Calculated properties

| Formula | Space group | Theory | Result |
|---|---|---|---|
| Ta4Nb3Pt | P4/mmm | r2SCAN meta-GGA | ε2 at 3 eV excluding the intraband (Drude) term 15; ε2 at 5 eV excluding the intraband (Drude) term 17 |
| AlCuNi | Cmcm, No. 63 | r2SCAN meta-GGA | ρλ product along the least favorable axis 15.1 ×10⁻¹⁶ Ω m² |
| Al3Cu2Rh | P-3m1, No. 164 | r2SCAN meta-GGA | cell volume per atom 13.0 Å³ per atom |
| AgCu2SrSb2 | P-3m1, No. 164 | r2SCAN meta-GGA | spectral reflectance R(λ) at 450 nm 44 %; spectral reflectance R(λ) at 550 nm 40 %; spectral reflectance R(λ) at 633 nm 33 %; spectral reflectance R(λ) at 650 nm 32 % |